Calculated properties

According to HSE06-D3(BJ)//r2SCAN+rVV10, the reaction Hf* + 4 F* + Hacnac(g) → Hf vacancy + HfF3(acnac)(g) + HF(g) (acnac = 4-iminopent-2-en-2-olate) at a top Hf atom (originally bonded to already come out onto the surface, 6.3 Å from its site, and has 6 F) on F-terminated m-HfO2(-111) (18.3 F nm⁻²) (in a rebuilt form of the surface, 1.31 nm² cell) (remark: r2SCAN+rVV10 missed its lab check on which materials etch; the surface has many rebuilt forms, and lower ones may exist; the surface is metastable, as it has a lower form) has an overall energy of reaction per atom etched of 2.38 eV. According to r2SCAN + Landauer transport, Al guest atoms at the symmetric (11-23)[1-100] tilt boundary of hcp Ru (substituting for Ru, 1.21 solute atoms per nm²) (remark: this method missed its lab check on pure metals' clean boundaries; may not be converged) has a solute-induced increase in specific grain boundary resistance of -0.009 fΩ m², a RA product of 0.641 fΩ m², a R̄ of 52.8 % and a ballistic Landauer conductance per unit area of 0.8232 ×10¹⁵ S/m². According to ωB97M(2)//PBE0-D3(BJ), the gas-phase reaction Cu3I3 → 3 CuI (remark: not checked against measurements) has an enthalpy of dissociation at 298 K of 567.5 kJ/mol. At the r2SCAN level, an O atom (bonded to 4 In; 3.34 Å from the defect) at interstitial H (charge -1; as a hydroxyl; nearest metals In at 2.7 Å, In at 2.7 Å, In at 2.9 Å, In at 3.0 Å and Ga at 3.0 Å) in a-In–Ga–Zn–O with cation ratio In:Ga:Zn = 3:1:1 (remark: such values missed their lab check; a learned potential made the glass; metals trap two of the electrons, and in HSE06 such forms are almost never as stable as charge +1) shows a ¹⁷O quadrupole coupling C_Q (eQV_zz/h) of -1.82 MHz and a ηQ of 0.13. At the HSE06 level, a vacancy of O next to a vacancy of O in hexagonal La2O3 in P-3m1 (charge +1, spin 1/2, on the O site with 6 La at a mean 2.73 Å and the O site with 4 La at a mean 2.39 Å, about Cs symmetry, nucleus: La with 6 O at 2.32 to 2.76 Å, 6.82 Å from the atom with the most spin, mean of 2 alike) (remark: hardly checked against measurements for such a metal; the orbital term is left out, and may be large; the isotropic part lacks core polarization) shows a ¹³⁹La isotropic hyperfine coupling constant of 110 MHz and an anisotropic ¹³⁹La hyperfine coupling constant b (A∥ = a + 2b) of 15.7 MHz. According to r2SCAN, interstitial fluorine in amorphous indium gallium zinc oxide (In:Ga:Zn = 3:2:1) (charge -1, as a fluoride ion, with F bonded to In at 2.14 Å, In at 2.26 Å, Ga at 2.31 Å) (remark: a learned potential made the glass) has a harmonic wavenumber of the highest localised defect vibration (host immobilised) of 384 cm-1 and an AIM charge q(F) of that atom of -0.80 e. At the a collision-limit estimate on r2SCAN-D4//PBE0-D3(BJ) with Lindemann falloff level, the gas-phase reaction SiH4 → SiH3 + H (remark: not checked against measurements) shows a log10(k_max / s⁻¹) at 300 °C in 100 Pa N2, with k_max an upper bound on the rate constant of -19.8. According to PBE0-D3(BJ)/SMD//B3LYP-D4 with no outer waters, the aqueous equilibrium [Ga(H2O)6]³⁺ + C2H7NO ⇌ [Ga(C2H7NO)(H2O)4]³⁺ + 2 H2O (ligand, in any protonation state: ethanolamine) (remark: the same calculation in ωB97M-V/SMD missed its lab check; the method's mean absolute error on like measurements is 8.8 log units) has a common logarithm of the equilibrium binding constant at 25 °C of 10.4. According to HSE06, interstitial C in zinc-blende GaP in F-43m (remark: a lower state may be missing; a charge may not be stable; this method missed its lab check) has a (2-/-) CTL above the VBM of 2.03 eV and a (2-/-) CTL below the CBM of 0.23 eV. At the RPBE//rev-vdW-DF2 level, the reaction CH2CHCHN(CH2)CH2* → CH2NCH2* + CH2CHCH* on Si-terminated NiSi2(111) (remark: not checked against measurements) shows an energy change of the surface reaction, each species adsorbed on its own of -0.05 eV. According to HSE06, N on O's site in amorphous In-Ga oxide (In:Ga = 1:2) (mean over sites) (remark: a learned potential made the glass; not checked against measurements, and a related check on crystals missed) has a (-/+) CTL above the VBM of 1.86 eV. According to HSE06+rVV10 on r2SCAN+rVV10 geometries, free-standing defect-free H-phase MoS2 monolayer with one Au adatom, at 4% biaxial tensile strain (where it lands, in a periodic sheet of 81 atoms) has a top filled electronic level, measured from the vacuum level on the side where the atom sits of -5.21 eV and an E_LUMO vs. vacuum level on the side with the atom of -5.00 eV. According to rev-vdW-DF2//r2SCAN+rVV10, initially bare Ag(111), after adsorbing 1.2 Cl per nm² (0.86 nm² cell) (remark: r2SCAN+rVV10 missed its lab check on level shifts) has a vacuum level relative to the Fermi level of 5.09 eV and a work function change relative to the unmodified surface of 0.35 eV. According to ωB97X-D3(BJ), gaseous RhOBr2⁻ (triplet, anion of: dibromooxorhodium) has an ω_1 (harmonic, 6 modes in ascending order) of 65 cm-1, an ω_2 (harmonic, 6 modes in ascending order) of 97 cm-1, an ω_3 (harmonic, 6 modes in ascending order) of 108 cm-1, an ω_4 (harmonic, 6 modes in ascending order) of 190 cm-1, an ω_5 (harmonic, 6 modes in ascending order) of 260 cm-1 and an ω_6 (harmonic, 6 modes in ascending order) of 974 cm-1. At the r2SCAN level, an In atom (bonded to 5 O; to 6 O without the defect; 2.29 Å from the defect) at an O vacancy (charge +2; the missing O was bonded to 3 In; nearest metals In at 1.9 Å, In at 2.3 Å, In at 2.3 Å, Ga at 3.0 Å and Ga at 3.5 Å) in a-InGaZnO4 (cooling rate 3 K/ps) (remark: such values missed their lab check, which had only other elements; a learned potential made the glass) shows a ¹¹⁵In nuclear quadrupole coupling constant (C_Q) of 207 MHz and a ηQ of 0.16. According to transition-state theory on r2SCAN+rVV10, MoO2Cl2 adsorbed on a full inhibitor layer of (dimethylamino)trimethylsilane (bound by SiMe3(NMe2) + H* → SiC3H9* + C2H7N; 3.4 per nm²), less one molecule per cell, on Si(100)(2×1) saturated with one OH/H pair per dimer (all OH on one side of the row) (1.18 nm² cell, gas at 10 Pa) (remark: not checked against measurements; with estimated vibrations) has a common logarithm of the fraction of sites occupied by the intact molecule at equilibrium at 400 °C, disregarding reactions of -7.9.